Calculated properties

| compound | case | method | remark | ⁷¹Ga quadrupole coupling constant (C_Q) [MHz] |
|---|---|---|---|---|
| a-InGaZnO$_4$ cooled at a rate of 270 × 10¹² K/s | Ga atom (bonded to 5 O; 3.37 Å from the defect) at an O vacancy (charge 0; the missing O was bonded to 2 In and 1 Ga; nearest metals In at 1.7 Å, In at 2.1 Å, Ga at 2.4 Å, Ga at 3.1 Å and Ga at 3.4 Å) | LAK on r²SCAN geometries | such values missed their lab check; a learned potential made the glass; the structure isn't a minimum in HSE06 | 12.4 |
| amorphous Ga$_2$O$_3$ | Ga atom (bonded to 5 O; 3.26 Å from the defect) at an O vacancy holding one H (charge -1; as H on metal; the missing O was bonded to 3 Ga; nearest metals Ga at 1.7 Å, Ga at 1.9 Å, Ga at 2.3 Å, Ga at 3.4 Å and Ga at 3.6 Å) | LAK on r²SCAN geometries | such values missed their lab check; a learned potential made the glass; metals trap two of the electrons, and in HSE06 such forms are almost never as stable as charge +1 | -21.4 |